First-principles data

PBE0-D3(BJ) gives the gas-phase reaction Sb(iPr)Cl2 → SbCl2 + iPr an initial-state Sb-C bond length for the ligand that is lost of 2.170 Å, a total Mayer-Wiberg bond order to the leaving ligand of 0.89, a k_rel (relaxed force constant) of the bond undergoing dissociation of 183 N/m, an atoms-in-molecules (AIM) charge on the leaving ligand in the reactant of -0.25 e and a non-ZPE-corrected dissociation energy to fragments in their unrelaxed geometries of 256 kJ mol⁻¹. PBE0-D3(BJ) predicts that the gas-phase reaction Sb(nPr)Cl2 → SbCl2 + nPr has an initial-state Sb-C bond length for the ligand that is lost of 2.156 Å, a total Mayer-Wiberg bond order to the leaving ligand of 0.92, a k_rel (relaxed force constant) of the bond undergoing dissociation of 196 N/m, an atoms-in-molecules (AIM) charge on the leaving ligand in the reactant of -0.27 e and a non-ZPE-corrected dissociation energy to fragments in their unrelaxed geometries of 271 kJ mol⁻¹.